Q: What does r²SCAN give for TaNbAs2O10 (Amm2)?
A: The wavenumber of the lowest-lying optical phonon at the Brillouin zone centre (negative if imaginary) is 58.67 cm^-1, the relative permittivity εr (electronic contribution, averaged over directions) is 3.585 and the orientationally averaged refractive index in the long-wavelength limit is 1.893.

Q: What does r²SCAN give for trigonal ordered In0.25Ga0.75P (No. 156) (-2.4% (10-10) biaxial strain)?
A: The wavenumber of the lowest-lying optical phonon at the Brillouin zone centre (negative if imaginary) is 49.94 cm^-1.

Task: estimate the LDA result for tetragonal SnGe4C (No. 119).
Answer: wavenumber of the lowest-lying optical phonon at the Brillouin zone centre (negative if imaginary) 56.92 cm^-1

Q: What does EAM (force field) give for Cu3Ni (R-3m)?
A: The wavenumber of the lowest-lying optical phonon at the Brillouin zone centre (negative if imaginary) is -47.36 cm^-1.

Task: estimate the r²SCAN result for TiPdCuIn (F-43m).
Answer: wavenumber of the lowest-lying optical phonon at the Brillouin zone centre (negative if imaginary) 113.4 cm^-1

Task: estimate the HSE result for hexagonal MgSn5 (No. 189).
Answer: wavenumber of the lowest-lying optical phonon at the Brillouin zone centre (negative if imaginary) 13.31 cm^-1

Task: estimate the GGA-PBEsol result for Rb2SrCd2S4 (C2/m) (+2% biaxial strain in the (001) plane, other dimensions held).
Answer: wavenumber of the lowest-lying optical phonon at the Brillouin zone centre (negative if imaginary) 40.55 cm^-1, relative permittivity εr (electronic contribution, averaged over directions) 4.505 and orientationally averaged refractive index in the long-wavelength limit 2.122

Q: What does PET-OMAD-S (machine-learned potential) give for orthorhombic SrCa2Ga4 (No. 71)?
A: The wavenumber of the lowest-lying optical phonon at the Brillouin zone centre (negative if imaginary) is 68.08 cm^-1.

Q: What does SevenNet-0 (machine-learned potential) give for Ba2CdF6 (Immm)?
A: The wavenumber of the lowest-lying optical phonon at the Brillouin zone centre (negative if imaginary) is 37.95 cm^-1.

Task: estimate the rVV10 result for rhombohedral GeBi2Te4 (No. 166) (lattice fixed to that of SnBi2Te4).
Answer: wavenumber of the lowest-lying optical phonon at the Brillouin zone centre (negative if imaginary) -39.56 cm^-1

Q: What does r²SCAN give for tetragonal TiPdNi2Ge2 (No. 99)?
A: The wavenumber of the lowest-lying optical phonon at the Brillouin zone centre (negative if imaginary) is 82.14 cm^-1.

Q: What does GGA-PBEsol give for tetragonal MnGaGe (No. 129) (-0.8% uniaxial strain parallel to [100])?
A: The wavenumber of the lowest-lying optical phonon at the Brillouin zone centre (negative if imaginary) is 96.61 cm^-1.

Q: What does r²SCAN give for monoclinic Ba3RhO6 (No. 12) (remark: not the ground state)?
A: The wavenumber of the lowest-lying optical phonon at the Brillouin zone centre (negative if imaginary) is 72.69 cm^-1.

Task: estimate the r2SCAN+D3(BJ) result for cubic RhAsSe (No. 198) (P = 10 GPa).
Answer: wavenumber of the lowest-lying optical phonon at the Brillouin zone centre (negative if imaginary) 135.4 cm^-1, relative permittivity εr (electronic contribution, averaged over directions) 17.43, orientationally averaged refractive index in the long-wavelength limit 4.175 and extraordinary minus ordinary refractive index 0.000

Q: What does GGA-PBEsol give for trigonal Li2BaSe2 (No. 164) (lattice fixed to that of Li2BaS2)?
A: The wavenumber of the lowest-lying optical phonon at the Brillouin zone centre (negative if imaginary) is 104.5 cm^-1.

Q: What does GGA-PBEsol give for tetragonal CdAs2 (No. 98) (-2.25% uniaxial strain parallel to [110])?
A: The wavenumber of the lowest-lying optical phonon at the Brillouin zone centre (negative if imaginary) is 46.70 cm^-1.

Q: What does PET-MAD-S 1.6 (machine-learned potential) give for cubic PdAl (No. 198) (+2% (001) biaxial strain)?
A: The wavenumber of the lowest-lying optical phonon at the Brillouin zone centre (negative if imaginary) is 114.1 cm^-1.

Task: estimate the SevenNet-0 (machine-learned potential) result for trigonal MgLaNi2Zn2 (No. 164).
Answer: wavenumber of the lowest-lying optical phonon at the Brillouin zone centre (negative if imaginary) 63.22 cm^-1

Q: What does r²SCAN give for Sn3MnO (Pm-3m)?
A: The wavenumber of the lowest-lying optical phonon at the Brillouin zone centre (negative if imaginary) is -114.8 cm^-1.

Task: estimate the HSE result for triclinic RbInBr6 (No. 1).
Answer: wavenumber of the lowest-lying optical phonon at the Brillouin zone centre (negative if imaginary) 14.19 cm^-1

Q: What does GGA-PBEsol give for rhombohedral Mg2Sn3S3Se2 (No. 166)?
A: The wavenumber of the lowest-lying optical phonon at the Brillouin zone centre (negative if imaginary) is 43.11 cm^-1.

Task: estimate the MACE-MPA-0 (machine-learned potential) result for Mg2SrS3 (P-3m1).
Answer: wavenumber of the lowest-lying optical phonon at the Brillouin zone centre (negative if imaginary) 95.44 cm^-1

Task: estimate the GGA-PBEsol result for monoclinic ScAlSi2O7 (No. 5) (lattice fixed to that of LuAlSi2O7).
Answer: wavenumber of the lowest-lying optical phonon at the Brillouin zone centre (negative if imaginary) 104.5 cm^-1, relative permittivity εr (electronic contribution, averaged over directions) 3.452 and orientationally averaged refractive index in the long-wavelength limit 1.858

Task: estimate the MACE-MPA-0 (machine-learned potential) result for cubic Nb6AlBi (No. 200) (lattice fixed to that of Nb6InBi).
Answer: wavenumber of the lowest-lying optical phonon at the Brillouin zone centre (negative if imaginary) 93.17 cm^-1

Q: What does PET-OMat-S (machine-learned potential) give for orthorhombic Ti2RuSi2 (No. 71) (+0.8% (001) biaxial strain)?
A: The wavenumber of the lowest-lying optical phonon at the Brillouin zone centre (negative if imaginary) is 137.6 cm^-1.

Task: estimate the r²SCAN result for monoclinic Cd3SbBr2Cl (No. 6).
Answer: wavenumber of the lowest-lying optical phonon at the Brillouin zone centre (negative if imaginary) 26.29 cm^-1

Q: What does GGA-PBEsol give for hexagonal TaAs2 (No. 181)?
A: The wavenumber of the lowest-lying optical phonon at the Brillouin zone centre (negative if imaginary) is 63.69 cm^-1.

Q: What does PET-OMAD-S (machine-learned potential) give for tetragonal VTaSi (No. 129)?
A: The wavenumber of the lowest-lying optical phonon at the Brillouin zone centre (negative if imaginary) is 124.9 cm^-1.

Q: What does GGA-PBEsol give for monoclinic Tl2In3P3S3 (No. 6)?
A: The wavenumber of the lowest-lying optical phonon at the Brillouin zone centre (negative if imaginary) is 23.63 cm^-1.

Q: What does MACE-MPA-0 (machine-learned potential) give for tetragonal Mg6NiPtPd4 (No. 139) (remark: doubtful: it relaxed to a cell whose proportions differ from the given one's by over 8%)?
A: The wavenumber of the lowest-lying optical phonon at the Brillouin zone centre (negative if imaginary) is 72.69 cm^-1.

Q: What does PET-OMat-S (machine-learned potential) give for tetragonal Ir3Ga2Al (No. 123)?
A: The wavenumber of the lowest-lying optical phonon at the Brillouin zone centre (negative if imaginary) is 66.71 cm^-1.

Task: estimate the PET-OMat-S (machine-learned potential) result for orthorhombic Cd4HgS4Te (No. 44) (-2% (001) biaxial strain).
Answer: wavenumber of the lowest-lying optical phonon at the Brillouin zone centre (negative if imaginary) 26.35 cm^-1